Simulation summary

According to DFT (r2SCAN), ordered ThGe0.5Si0.5 (Pmc2_1) has a formation energy of -0.8 eV/atom.
At the r2SCAN+rVV10 level, Bi2Sr2Te5 (P-3m1) shows a formation energy of -1.0 eV/atom.
According to r2SCAN+rVV10, V2ZrCaO8 (I-4m2) has a formation energy of -3.1 eV/atom.
At the DFT (r2SCAN) level, BeB2C2 (Pmmn) shows a formation energy of -0.1 eV/atom.
When V3B4 (Immm) is measured, the formation enthalpy is -486.6 kJ/mol (298 K). According to DFT (r2SCAN), V3B4 (Immm) has a formation energy of -0.9 eV/atom.
At the DFT (r2SCAN) level, SrLaMnSbO6 (Pc) shows a formation energy of -2.6 eV/atom.
At the DFT (r2SCAN) level, Bi2La4O (I4/mmm) shows a formation energy of -1.6 eV/atom.
At the hybrid DFT (HSE06) level, Cu2ZnSnTe2Se2 (C2) shows a formation energy of -0.4 eV/atom.
At the DFT (r2SCAN) level, VRh4Pt4 (I4/mmm) shows a formation energy of -0.3 eV/atom.
According to hybrid DFT (HSE06), Zn2GeS4 (I-4) has a formation energy of -0.7 eV/atom.
According to DFT (r2SCAN), ScZr3N4 (Pm-3m) has a formation energy of -2.0 eV/atom.
Experiment gives Ga2Te3 (α, F-43m) a formation enthalpy of -239 kJ/mol. According to DFT (r2SCAN), Ga2Te3 (Cc) has a formation energy of -0.4 eV/atom.
According to DFT (r2SCAN), AgPd5P (P4/mmm) has a formation energy of -0.3 eV/atom.
At the r2SCAN+rVV10 level, GaSiP (Imm2) shows a formation energy of -0.3 eV/atom.
At the DFT (r2SCAN) level, LiPd8Sb2 (Immm) shows a formation energy of -0.4 eV/atom.
According to HSE06+D3, SbAsSe3 (Pnma) has a formation energy of -0.2 eV/atom.
At the DFT (r2SCAN) level, Mn6MgGe6 (Cmmm) shows a formation energy of -0.1 eV/atom.
According to DFT (r2SCAN), CuEuTeF (P4/nmm) has a formation energy of -2.1 eV/atom.
At the DFT (r2SCAN) level, AlIrPr4 (F-43m) shows a formation energy of -0.5 eV/atom.
At the DFT (r2SCAN) level, Sn3PdSr2 (P3m1) (no spin) shows a formation energy of -0.7 eV/atom.
At the DFT (r2SCAN) level, Ba4Lu6O13 (Iba2) shows a formation energy of -3.4 eV/atom.
According to hybrid DFT (HSE06), VTi2O5 (C2/c) has a formation energy of -3.0 eV/atom.
At the DFT (r2SCAN) level, Ga7PdBa2 (P4mm) shows a formation energy of -0.6 eV/atom.
According to DFT (r2SCAN), ilmenite-type potassium metaantimonate has a formation energy of -1.8 eV/atom.
According to r2SCAN+U, Nb6Cu11O26 (P-1) has a formation energy of -1.8 eV/atom.
According to DFT (r2SCAN), CuSr2Si3 (Fmmm) has a formation energy of -0.5 eV/atom.
According to DFT (r2SCAN), Pt2Sr (Fd-3m) has a formation energy of -1.0 eV/atom.
At the r2SCAN+rVV10 level, ZrGeO4 (I41/a) shows a formation energy of -2.9 eV/atom.
According to HSE06+D3, MoSi2-type Al2Os has a formation energy of -0.8 eV/atom.
According to PBE0, PdPbF4 (I4/mcm) has a formation energy of -2.0 eV/atom.
According to DFT (r2SCAN), MnGe2Se4 (R-3m) has a formation energy of -0.4 eV/atom.
According to r2SCAN+rVV10, Hg2PO3F (Ibam) has a formation energy of -1.7 eV/atom.